Computed values

| Crystal | Space group | Functional | Remark | net magnetization [μ_B/atom] | lab value |
|---|---|---|---|---|---|
| Ta4NbAs2P3 | P63/mmc | DFT-r2SCAN | - | 0.00 | - |
| NaNi3O5 | P21/m | r²SCAN+U | - | 0.33 | - |
| KPbO(BO3) | P21/m | DFT-r2SCAN | - | 0.00 | - |
| BaSrThO4 | Cmc21 | DFT-r2SCAN | - | 0.00 | - |
| Zr2Ti3MoCu2 | P4mm | r²SCAN+rVV10 | - | 0.00 | - |
| K2NiSb2 | Cmmm | DFT-r2SCAN | - | 0.00 | - |
| CaCuP | P63/mmc | HSEsol | - | 0.00 | - |
| PbReO4F | P21 | r²SCAN+rVV10 | - | 0.00 | - |
| CuFe2O4 | R3m | DFT-r2SCAN | the magnetic order is undecided | 0.00 | CuFe2O4 (spinel, Fd-3m): saturation moment per atom 0.186 μB (from saturation magnetisation) |
| EuAl2C2 | P-3m1 | DFT-PBE | - | 1.38 | - |
| Cr2VMoO8 | C2 | r²SCAN+U | - | 0.58 | - |
| pentlandite-type Co8PdS8 | - | DFT-r2SCAN | the magnetic order is undecided | 0.00 | - |
| LiCuFe2Te4 | I-42m | DFT-r2SCAN | - | 0.00 | - |
| Sc2TiNi2Si3 | Cmcm | DFT-PBE | - | 0.10 | - |
| Li2AuF5 | I4/mcm | DFT-r2SCAN | - | 0.00 | - |
| KVHCl2 | Cmcm | r²SCAN+U+rVV10 | - | 0.00 | - |